First-principles data

When a 2D sheet of WS₂ (tungsten disulfide) (+0.75% in-plane biaxial strain) is calculated with GFN1-xTB (tight binding), the calculated lowest direct bandgap is 2.032 eV.
We ran PET-OMat-S (machine-learned potential) on Al₃NAs₂ [I4̄m2, #119] and found that its VRH shear modulus G is 54.26 GPa, its Young's modulus (Voigt–Reuss–Hill average) is 135.7 GPa, its c11 is 179.2 GPa, its c12 is 42.51 GPa, its c13 is 65.85 GPa and its c33 is 116.7 GPa.